Calculated properties

33R-SiC (space group R3m), -1.2% biaxial strain in the (10-10) plane by r2SCAN meta-GGA => harmonic mean of the directional hole effective masses 0.580 m0, total energy per atom referenced to zero strain 5.547 meV atom⁻¹, ⟨σ_∥⟩ (tension positive) -7.211 GPa [measured: unstrained SiC (6H, P63mc): hole mass = 1 m_e]
γ-TeO2 (space group P212121, orthorhombic), shear strain of +2.25% between the [010] and [100] directions by DFT (PBEsol) => harmonic mean of the directional hole effective masses 2.997 m0, total energy per atom referenced to zero strain 0.685 meV atom⁻¹, shearing stress (τ) 0.644 GPa